Simulation summary

FeCoNi (11-20) [P3m1, trigonal], film 3.7 angstroms in thickness / DFT-LDA (remark: doubtful: it includes the strain energy of another functional's geometry) / surface energy 3.25 J/m²
β-LiAl [Fd-3m], (110) surface, 8.9 Å film / GGA-PBEsol / surface energy 0.83 J/m²
IrCu (110) [P4/mmm, tetragonal], film 3.8 angstroms in thickness / MACE-MPA-0 (machine-learned potential) / surface energy 1.93 J/m²
WC-type MoN (11-20) [P-6m2, hexagonal], film 8.6 angstroms in thickness / PW91 (remark: doubtful: it includes the strain energy of another functional's geometry) / surface energy 1.85 J/m²
TiIrSi2 [P21/m], (001) surface, 18.1 Å film / WC (remark: doubtful: it includes the strain energy of another functional's geometry) / surface energy 2.03 J/m²
Al<sub>2</sub>GaP<sub>2</sub>As (010) [Imm2, orthorhombic], film 11.7 angstroms in thickness / PET-OMAD-S (machine-learned potential) / surface energy 1.02 J/m²
ordered Sc<sub>0.6</sub>Al<sub>0.4</sub>N (010) [Immm, orthorhombic], film 8.9 angstroms in thickness / GGA-PBEsol (remark: doubtful: it includes the strain energy of another functional's geometry) / surface energy 1.20 J/m²
PtNi<sub>3</sub> (001) [C2/c, monoclinic], film 7.3 angstroms in thickness / DFT-LDA (remark: doubtful: it includes the strain energy of another functional's geometry) / surface energy 2.84 J/m²
HfTiN (100) [Pmn2<sub>1</sub>, orthorhombic], film 7.8 angstroms in thickness / PET-MAD-S 1.6 (machine-learned potential) / surface energy 2.59 J/m²
CaCd2Sb2 [P-3m1], (10-11) surface, 10.6 Å film / MACE-MPA-0 (machine-learned potential) / surface energy 0.53 J/m²
Ni2GaBi [Pmn21], (100) surface, 6.1 Å film / GGA-PBE / surface energy 0.93 J/m²
β-tin-type InSb [I-4m2], (100) surface, 14.5 Å film / PET-MAD-S 1.6 (machine-learned potential) / surface energy 0.39 J/m²
NbP [I41md], (110) surface, 5.9 Å film / PET-OMat-S (machine-learned potential) / surface energy 2.12 J/m²
AuAg<sub>3</sub> (0001) [P6<sub>3</sub>/mmc, hexagonal], film 9.4 angstroms in thickness / DFT-LDA (remark: doubtful: it includes the strain energy of another functional's geometry) / surface energy 1.12 J/m²
ordered Sn<sub>0.5</sub>Si<sub>0.5</sub>C (11-20) [R3m, rhombohedral], film 10.0 angstroms in thickness / r²SCAN (remark: doubtful: it includes the strain energy of another functional's geometry) / surface energy 2.00 J/m²
CaMg<sub>2</sub>Sb<sub>2</sub> (10-11) [P-3m1, trigonal], film 14.2 angstroms in thickness / GGA-PBEsol / surface energy 0.81 J/m²
Hf2TiC3 [P-3m1], (10-10) surface, 8.3 Å film / DFT-LDA (remark: doubtful: it includes the strain energy of another functional's geometry) / surface energy 4.24 J/m²
VN (110) [F-43m, cubic], film 7.7 angstroms in thickness / GGA-PBEsol (remark: doubtful: it includes the strain energy of another functional's geometry) / surface energy 1.75 J/m²
ordered Cd<sub>0.5</sub>Zn<sub>0.5</sub>Te (11-20) [R3m, rhombohedral], film 6.6 angstroms in thickness / GGA-PBEsol / surface energy 0.30 J/m²
ordered In<sub>0.5</sub>Al<sub>0.5</sub>N (11-20) [R3m, rhombohedral], film 10.0 angstroms in thickness / GGA-PBE / surface energy 1.32 J/m²
TaNb<sub>2</sub>N<sub>3</sub> (010) [Cm, monoclinic], film 4.4 angstroms in thickness / PET-OMAD-S (machine-learned potential) / surface energy 2.93 J/m²
cinnabar CdTe [P3121], (10-10) surface, 17.0 Å film / PBE+D3(BJ) (remark: doubtful: it includes the strain energy of another functional's geometry) / surface energy 0.65 J/m²
ZnO (10-10), film 8.5 angstroms in thickness / PBE+D4 (remark: doubtful: it includes the strain energy of another functional's geometry) / surface energy 1.10 J/m²
hexagonal La2O3 [P-3m1], (001) surface, 18.1 Å film / vdW-DF-cx (remark: doubtful: it includes the strain energy of another functional's geometry) / surface energy 1.00 J/m²
BaZnF<sub>4</sub> (010) [Cmc2<sub>1</sub>, orthorhombic], film 14.6 angstroms in thickness / r²SCAN / surface energy 0.35 J/m²
BaSi (001) [Cmcm, orthorhombic], film 12.5 angstroms in thickness / GGA-PBE / surface energy 0.48 J/m²
K (111) [Im-3m, cubic], film 7.6 angstroms in thickness / MACE-MPA-0 (machine-learned potential) / surface energy 0.08 J/m² [experiment: K (Im-3m): mean surface energy = 0.12 J/m²]
layered hexagonal AlN [P63/mmc], (0001) surface, 18.8 Å film / GGA-PBEsol (remark: doubtful: it includes the strain energy of another functional's geometry) / surface energy 1.00 J/m²
In2PAs [I-42d], (110) surface, 4.3 Å film / GGA-PBE / surface energy 0.41 J/m²
AuCu<sub>2</sub>Sn (110) [Cmcm, orthorhombic], film 10.0 angstroms in thickness / PET-OMAD-S (machine-learned potential) / surface energy 0.67 J/m²
Cd<sub>5</sub>S<sub>3</sub>SeTe (11-20) [R3m, rhombohedral], film 8.5 angstroms in thickness / PBE+D3(BJ) (remark: doubtful: it includes the strain energy of another functional's geometry) / surface energy 0.44 J/m²
LaB<sub>5</sub>C (110) [P4mm, tetragonal], film 11.8 angstroms in thickness / r²SCAN+SOC (remark: doubtful: it includes the strain energy of another functional's geometry) / surface energy 1.97 J/m²